{"formula": "wurtzite GaN", "sg": "P63mc", "case": "Al on Ga's site next to Zn on Ga's site, net spin 1 μB at charge 0 and 0 μB at charge -1", "xc": "HSE06 + one-dimensional multiphonon theory", "remark": "from an extrapolated curve; other routes probably dominate; such values missed their lab check badly, and real capture can be far faster", "hole capture cross section by direct multiphonon emission at 300 K for the defect in charge state -1 [cm²]": 5.9e-16, "hole capture cross section by direct multiphonon emission at 150 K for the defect in charge state -1 [cm²]": 1.3e-15, "hole capture cross section by direct multiphonon emission at 450 K for the defect in charge state -1 [cm²]": 3.5e-16, "Cp (300 K, direct multiphonon capture, defect charge q = -1 before capture) [cm³/s]": 5.9e-09, "local Arrhenius activation energy of the cross-section for capturing a hole at charge -1, near 300 K [eV]": -0.03}
{"formula": "inward diffusion of B at the Si-terminated (10-11) facet of the hexagonal phase of MoSi₂", "case": "1.4 × 10¹⁴ B atoms/cm², from the preferred adsorption site to the preferred site up to 2.15 Å below the surface", "xc": "r2SCAN+rVV10 + harmonic transition-state theory on rescaled rev-vdW-DF2 geometries and vibrations", "remark": "not checked against measurements", "log₁₀(k/s⁻¹) at 200 °C": -0.6, "log₁₀(k/s⁻¹) at 300 °C": 1.8, "log₁₀(k/s⁻¹) at 400 °C": 3.5}
{"formula": "amorphous InGaZnO_x (In/Ga/Zn molar ratio 1/3/6)", "case": "Zn atom (bonded to 4 O and 1 H; to 4 O without the defect; 1.85 Å from the defect) at an O vacancy holding one H (charge +1; as H on metal; the missing O was bonded to 2 Ga and 2 Zn; nearest metals Zn at 1.8 Å, Ga at 1.9 Å, Ga at 2.4 Å, Zn at 2.4 Å and Ga at 3.5 Å)", "xc": "r²SCAN", "remark": "not checked against measurements; a learned potential made the glass; without the cell's charged background, about 0.2 eV higher per unit of positive charge; with the core hole its sign may differ", "initial-state chemical shift of the Zn 1s binding energy from its mean in the defect-free film [eV]": 0.46, "defect-induced initial-state shift in the Zn 1s binding energy of the same atom [eV]": 0.20}
{"formula": "baddeleyite-type HfO₂", "case": "iron at an interstitial site (Feᵢ), charge state +2, 2 unpaired electrons, free-carrier scattering neglected, defect concentration 1 × 10²⁰ cm⁻³", "xc": "PBEsol (partly with r2SCAN force constants) + T-matrix and Boltzmann transport", "remark": "the same calculation in r2SCAN missed its lab check on dopants that give free carriers; the defect's scattering is probably a little low; leaves out scattering by the defect's spin or reorientation; the host's anharmonic force constants fit less well than usual; sensitive to a small gap between the defect's levels", "mean phonon relaxation rate due to defect scattering at 1.5 THz [ns⁻¹]": 4.2, "mean phonon relaxation rate due to defect scattering at 2 THz [ns⁻¹]": 13, "mean phonon relaxation rate due to defect scattering at 3 THz [ns⁻¹]": 59, "mean phonon relaxation rate due to defect scattering at 4 THz [ns⁻¹]": 79, "mean phonon relaxation rate due to defect scattering at 6 THz [ns⁻¹]": 110, "mean phonon relaxation rate due to defect scattering at 8 THz [ns⁻¹]": 93}
{"formula": "rupture of the Si–N bond between SiF₂ and NH in ring SiF₂NH(SiH₂NH) (cluster model of silicon nitride) by H2O in water", "case": "associative route in pure H₂O, 3 explicit waters in addition to the reactants", "xc": "DLPNO-CCSD(T)/CBS//B3LYP-D4 plus ωB97M-V/SMD solvation", "remark": "this method missed its lab check; the change with temperature is unreliable; ωB97M-V's Si-N barriers are far below those from measured etch rates", "log10(k_Eyring/s⁻¹) per bond at 80 °C in pure water": 6.1, "log10(k_Eyring/s⁻¹) per bond at 160 °C in pure water": 5.7}
{"formula": "gaseous In(OAc)2", "case": "name: bis(acetato)indium", "xc": "binary-encounter-Bethe (BEB) theory on G0W0 levels//ωB97X-D3(BJ)", "remark": "not checked against measurements", "total cross section for ionization by electron impact at 10 eV [Å²]": 0.153, "total cross section for ionization by electron impact at 12 eV [Å²]": 0.595, "total cross section for ionization by electron impact at 15 eV [Å²]": 2.07, "total cross section for ionization by electron impact at 20 eV [Å²]": 5.83, "total cross section for ionization by electron impact at 30 eV [Å²]": 11.8, "total cross section for ionization by electron impact at 50 eV [Å²]": 17.7}
{"formula": "pristine tantalum (110) substrate", "case": "O atom (bonded to 3 Ta of the surface) of reacted CO2 (split into CO (on Ta) and O (on Ta)), 0.81 nm⁻² coverage", "xc": "RPBE ΔSCF on r2SCAN+rVV10 geometries", "remark": "other products may be lower", "O 1s binding energy (referenced to the Fermi level, calibrated to one measured line) [eV]": 530.44}
{"formula": "amorphous ZrSiO4", "case": "reaction Si-O + NH3 → Si-NH2 + H-O of one molecule with one Si-O bond, at one 1.68 Å bond picked for a low product, with the attacked Si bonded to 4 O, and the leaving O to 1 Si and 2 Zr at angles of 101° and 129° to the bond", "xc": "r2SCAN+rVV10", "remark": "barely checked against measurements; a learned potential made the glass; other bonds change too; probably about 0.2 eV too low, to judge by coupled cluster on molecules; the search is unsure in glasses with a metal; includes the molecule's move from another atom, where it may react more easily", "ETS − E(lowest state of the molecule beside the bond) [eV]": 2.62}
{"formula": "the aqueous oxidation of the Ge-Si bond of Ge(OH)2F-SiH3 (a cluster model of SiGe) by HO2⁻", "case": "3 further explicit waters, etchant at 1 mol/L, an alternative to the lowest path found, multistep oxidation", "xc": "LC-ωPBE-D3(BJ)/SMD//B3LYP-D4", "remark": "this method missed its lab check; rough, as a constrained structure stands in for a saddle; ωB97M-V's barriers for Ge and SiGe are far above those from measured etch rates", "Gibbs free energy of activation ΔG‡ at 25 °C for the greatest climb from the reactants or any previously reached minimum [kJ/mol]": 105.0}
{"formula": "wurtzite AlN", "sg": "P63mc", "case": "C on N's site next to Li on Al's site, charge 0, spin 1/2, about Cs symmetry, nucleus: Al with 3 N at 1.84 to 2.01 Å, 1 C at 1.90 Å and 2 Al at 2.53 Å, 1.9 Å from the atom with the most spin", "xc": "PBEsol on HSE06 geometries", "remark": "this charge is never the stable one", "²⁷Al CQ [MHz]": 17.1, "Voronoi atomic spin population ρ [electrons]": 0.006}
{"formula": "a-Ga-Zn-O (cation ratio Ga:Zn = 5:1)", "case": "O atom (neighbours Ga at 1.80 Å (which has 4 O), Ga at 1.86 Å (6 O), Ga at 2.33 Å (5 O); 3.69 Å from the defect) at an O vacancy (charge 0; the missing O was bonded to 3 Ga; nearest metals Ga at 1.3 Å, Ga at 1.4 Å, Ga at 3.0 Å, Ga at 3.2 Å and Ga at 3.5 Å), 1 eV smearing, energy calibration from the experimental ZnO peak position", "xc": "r2SCAN with half a core hole", "remark": "such values missed their lab check; a learned potential made the glass; includes a lasting rearrangement of the glass", "E_onset (O K-edge, σ = 0.25 Mb) [eV]": 531.93, "center of gravity of the O K-edge absorption from 528 to 548 eV [eV]": 539.35, "O K-edge XAS peak position (1st of 2 peaks) [eV]": 534.2, "energy of the 2nd of 2 peaks in the O K-edge XANES [eV]": 541.5}
{"formula": "magnesium oxide (MgO)", "case": "gallium–vacancy complex (Ga_{Mg}–V_{O}), charge 0, spin 1/2, about C4v symmetry, nucleus: Mg with 5 O at 2.06 to 2.11 Å, 2.86 Å from the atom with the most spin, mean of 4 alike", "xc": "PBEsol on HSE06 geometries", "CQ(²⁵Mg) [MHz]": 3.85, "Voronoi atomic spin population ρ [electrons]": 0.051}
{"formula": "titanium interstitial in amorphous HfSiO₄", "case": "mean over the most stable site of each cell", "xc": "DD-PBE0 on r2SCAN geometries", "remark": "not checked against measurements; a learned potential made the glass; this method may prefer other sites", "(3+/2+) thermodynamic transition level above the valence band edge [eV]": 4.36, "(2+/0) thermodynamic transition level above the valence band edge [eV]": 5.21}
{"formula": "AlF₃ + SiCl(CH₃)₃ → AlClF₂ + SiF(CH₃)₃ (gas-phase ligand exchange)", "xc": "ωB97M-V//ωB97X-D3(BJ)", "quantum tunnelling correction factor at 100 °C from the Eckart model for the highest transition state": 1, "quantum tunnelling correction factor at 200 °C from the Eckart model for the highest transition state": 1, "quantum tunnelling correction factor at 300 °C from the Eckart model for the highest transition state": 1, "quantum tunnelling correction factor at 400 °C from the Eckart model for the highest transition state": 1}
{"formula": "Si₂N₂O (amorphous, surface groups per nm²: 1.7 NH₂, 3.4 OH, 3.4 NH)", "case": "etch step (*NH)(*O)Si(OH)2 + H2O(g) + H2O(g) → (*NH)Si(OH)3 + *OH + H2O(g) (H2O breaking the Si-O back bond, with a second H2O as the proton's relay; once the site has reacted with 1 H2O), initial d(Si-O) = 1.62, 1.63, 1.66 Å and d(Si-N) = 1.71 Å at the reacting Si, 1.66 Å bond broken, cell area 1.18 nm²", "xc": "r2SCAN+rVV10", "remark": "one patch of a glass that a learned potential made; one site of one small amorphous model; the saddle covers only a later part of the step; the surface is metastable, as it has a lower form", "zero-point energy correction to the barrier relative to the adsorbed reactant [eV]": -0.11, "ZPE correction to ETS (referenced to the separated reactants) [eV]": 0.10}
{"formula": "beta-Ga₂O₃", "sg": "C2/m", "case": "magnesium–sulfur complex (Mg_{Ga}–S_{O}), charge 0, spin 1/2, on the O site with 3 Ga at a mean 1.91 Å and the Ga site with 6 O at a mean 2.00 Å, about C1 symmetry, nucleus: Ga with 3 O at 1.81 to 1.83 Å and 1 S at 2.21 Å, 2.21 Å from the atom with the most spin", "xc": "HSE", "remark": "this charge is never the stable one; the isotropic part lacks core polarization", "isotropic hf interaction constant a of ⁶⁹Ga [MHz]": -48.5, "anisotropic part (A∥ − a_iso)/2 of the ⁶⁹Ga hyperfine interaction [MHz]": -1.75}
{"formula": "Sn_5 cluster on the clean ZrN(100) surface", "case": "unreacted adsorbed state", "xc": "GGA-PBEsol", "remark": "the same calculation in r2SCAN+rVV10 missed its lab check", "heaped or upright form energy, taken relative to the flat-lying form [eV]": 0.37}
{"formula": "an O vacancy with added N near the interface of amorphous SiO2 on amorphous InGaZnO4 (model 2)", "case": "6.6 Å into the amorphous InGaZnO4 from interface 1", "xc": "HSE", "remark": "one site in one model; the passivant doesn't stay bonded at the defect", "integrated spin density in charge state +5 [μB]": 0.00, "N–O bond length, the shortest bond of the N atom, in charge state +5 [angstrom]": 1.216, "q_IAO(N), charge state +5 [e]": 0.34}
{"formula": "gaseous AlMe(OEt)", "case": "name: ethoxo(methyl)aluminium", "xc": "G0W0@ωB97X-D3(BJ)//ωB97X-D3(BJ)", "remark": "not checked against measurements", "binding energy of occupied level 7 counted down from the HOMO, degenerate levels counted once [eV]": 13.7, "binding energy of occupied level 8 counted down from the HOMO, degenerate levels counted once [eV]": 13.9, "binding energy of occupied level 9 counted down from the HOMO, degenerate levels counted once [eV]": 14.4, "binding energy of occupied level 10 counted down from the HOMO, degenerate levels counted once [eV]": 15.9, "binding energy of occupied level 11 counted down from the HOMO, degenerate levels counted once [eV]": 16.4, "binding energy of occupied level 12 counted down from the HOMO, degenerate levels counted once [eV]": 20.3}
{"formula": "the reaction SiH4* → SiH3* + H* on Si-terminated TaSi2(10-12) precovered with 7.9 Br per nm²", "case": "1.53 nm² cell", "xc": "RPBE//rev-vdW-DF2", "remark": "not checked against measurements; the surface itself rearranges; it may split as it lands; an adsorbed state may be short-lived; the layer has a lower arrangement that the search missed; may include a further rebuilding of the surface", "reaction energy with each species adsorbed separately [eV]": 1.15}
{"formula": "clean Si(001)-2×1, strained by +3.0% in its plane", "case": "neutral In atom on Si's site, 2.51 nm² cell", "xc": "HSE06-D3(BJ)//r2SCAN+rVV10", "remark": "r2SCAN+rVV10 missed its lab check; a bare dimer is flat rather than buckled in some state; a structure isn't fully relaxed; includes a rearrangement of the surface; its electronic state is in doubt; on this stretched face a flat dimer may be lower; the reference has a trapped carrier, so it depends on that one's depth", "E_seg(9→2), negative = favourable [eV]": -0.97, "segregation energy from the ninth to the third atomic layer (under a dimer row), negative if favourable [eV]": -0.92, "segregation energy to the 4th atomic layer from the 9th, under a dimer row (negative = energetically favored) [eV]": -1.47}
{"formula": "magnesium zinc selenide (MgZn₇Se₈)", "sg": "F-43m", "case": "tin-on-selenium substitution (Sn_{Se}), ordered alloy, 16e site, 4 Zn neighbours at a mean 2.47 Å", "xc": "HSE", "remark": "a further charge may be stable", "most positive stable charge [e]": 4}
{"formula": "a-In-Ga-O (cation ratio In:Ga = 1:2)", "case": "Ga atom (bonded to 4 O; 2.83 Å from the defect) at interstitial H (charge +1; as a hydroxyl; nearest metals Ga at 2.5 Å, In at 2.6 Å, Ga at 2.7 Å, Ga at 2.8 Å and In at 3.2 Å)", "xc": "r²SCAN", "remark": "not checked against measurements; a learned potential made the glass; without the cell's charged background, about 0.2 eV higher per unit of positive charge; with the core hole its sign may differ", "initial-state chemical shift of the Ga 1s binding energy from its mean in the defect-free film [eV]": 0.51, "defect-induced initial-state shift in the Ga 1s binding energy of the same atom [eV]": 0.13}
{"formula": "amorphous InGaZnO_x (In/Ga/Zn molar ratio 4/2/3)", "case": "O atom (of a hydroxyl; neighbours Zn at 1.98 Å (which has 4 O), In at 2.17 Å (5 O), In at 2.58 Å (5 O); H at 0.982 Å; 0.98 Å from the defect) at interstitial H (charge +1; as a hydroxyl; nearest metals Zn at 2.5 Å, In at 2.6 Å, In at 2.9 Å, In at 3.1 Å and Ga at 3.2 Å)", "xc": "r2SCAN with a full core hole", "remark": "such values missed their lab check; a learned potential made the glass", "O K-edge absorption onset shift relative to the same atom without the defect [eV]": 1.96, "E_centroid(with defect) − E_centroid(without defect) for the same atom's O K-edge absorption [eV]": 0.45}
{"formula": "protolytic elimination of CH₄ from Si(CH₃)₄ + CH₃CH₂OH to form Si(CH₃)₃(OCH₂CH₃) in the gas phase", "xc": "ωB97X-D3(BJ)", "298 K reaction entropy at 1 bar [J/(mol K)]": -7.6, "ΣZPE(products) − ΣZPE(reactants) [kJ/mol]": -2.7}
{"formula": "splitting of SiH(OH)₂-GeH₃ (model cluster for SiGe) at its Si–Ge bond by the OH⁻ anion together with the N(CH₃)₄⁺ cation in aqueous medium", "case": "3 extra explicit H2O, [preassociated etchant] = 1 M, associative mechanism", "xc": "ωB97M-V/SMD//B3LYP-D4", "remark": "this method missed its lab check", "Gibbs energy change ΔG for forming the prereaction complex from the separated reactants at 25 °C [kJ/mol]": -14.9, "Gibbs free energy of the first transition state (Si-O bond formation and 2 H transfers) relative to the separated reactants at 25 °C [kJ/mol]": 29.9, "Gibbs free energy at 25 °C of adduct intermediate Int1 referenced to the infinitely separated reactants [kJ/mol]": -4.3, "relative Gibbs energy ΔG of INT2 (bond cleaved, incoming group bound to the central atom, 25 °C, separated reactants as zero) [kJ/mol]": -56.5, "ΔG(separated reactants → H-transfer TS3) at 25 °C [kJ/mol]": -37.2, "G(product complex) − G(separated reactants) at 25 °C [kJ/mol]": -113.9}
{"formula": "Cu-Al compound CuAl₂", "sg": "I4/mcm", "case": "Ar randomly substituted for Al, 4% of Al sites, equivalent to 2.9 per 100 total lattice sites", "xc": "GGA-PBEsol", "remark": "many defects may have changed form on relaxing", "root mean square deviation (RMSD) of atomic positions from the lattice sites [angstrom]": 0.21, "greatest principal strain in any simulation cell with respect to the perfect crystal of equal volume, uncertain by ≤2 points [%]": 0.8}
{"formula": "a-In-Zn-O (cation ratio In:Zn = 5:1)", "case": "In atom (bonded to 5 O at 2.10 to 2.30 Å), quenched sample no. 7, free of defects", "xc": "HSE06 on r2SCAN geometries", "remark": "such values missed their lab check, which had only other elements; a learned potential made the glass", "C_Q (e²qQ/h) of ¹¹⁵In [MHz]": 193}
{"formula": "titanium silicide (Ti₅Si₃)", "sg": "P6₃/mcm", "case": "yttrium diffusing by the vacancy mechanism, substituting for Ti, as a complex with a vacant Ti site", "xc": "optB86b-vdW on r2SCAN geometries", "remark": "not checked against measurements", "vacancy–solute binding energy, positive for attraction [eV]": 0.05}
{"formula": "Al₀.₂₅Ga₀.₇₅N/Si₃N₄ heterostructure formed on the polar surfaces of Al₀.₂₅Ga₀.₇₅N", "case": "Ga dangling bond (backed by three N) (charge -1; 0.5 Å into the Al0.25Ga0.75N from the interface at the metal face (0001) of Al0.25Ga0.75N; nearest its centre are Ga at 0.0 Å, N at 2.0 Å and N at 2.0 Å) in a stack", "xc": "PBEsol on HSE06 geometries", "remark": "atoms' shifts narrowly missed their lab check; one small model of the interface; the defect has rebonded away from its first site", "initial-state Ga 2p binding energy shift due to the defect, for a single atom 0.0 Å from the defect centre [eV]": -0.26, "defect-induced initial-state N 1s binding-energy shift averaged over 2 atoms 2.0 Å from the defect center (lower-valued of 2 site types at that distance) [eV]": -0.37, "defect-induced ΔEB(N 1s) (initial state, one atom 2.0 Å from the defect center, higher of 2 distinct values there) [eV]": -0.25, "initial-state Si 2p binding energy shift due to the defect, for a single atom 2.5 Å from the defect centre [eV]": -0.99, "defect-induced Ga 2p XPS binding energy shift in the initial-state approximation for the one atom of the lower-valued of 2 types located 3.1 Å from the center of the defect [eV]": -0.45, "defect-induced initial-state Ga 2p binding-energy shift averaged over 2 atoms 3.1 Å from the defect center (higher-valued of 2 site types at that distance) [eV]": -0.30}
{"formula": "V_O near the a-Al₂O₃/1L-MoS₂ interface", "case": "at a depth of 2.6 Å in amorphous Al₂O₃ from interface 2, 3-fold coordinated by Al", "xc": "HSE06+D3(BJ)", "remark": "one site in one model; a nearby site is lower; a lower state of another sort isn't counted; not converged with the cell's size; a lower structure may be missing; this method missed its lab check", "trap energy above the valence band of 1L MoS₂, +2/+1 transition [eV]": 1.74, "(+2/+1) transition level below the conduction band minimum of monolayer MoS₂ [eV]": 0.38, "+2/+1 CTL referenced to the VBM of amorphous Al₂O₃ [eV]": 2.76, "E_CBM(a-Al₂O₃) − ε(+2/+1) [eV]": 2.68}
{"formula": "Ni-for-Al substitution at the Σ3 (112)[1-10] STGB of L1_2 Al₃Sc", "case": "areal solute density 1/1.64 nm⁻²", "xc": "RPBE", "remark": "not checked against measurements; the cut leaves faces that lie above the crystal's plain ones", "effect of solute on work of separation, per solute atom, Rice-Wang (positive = cohesion-enhancing, negative = embrittling), ground-state solute site on either fracture surface [eV]": -0.26}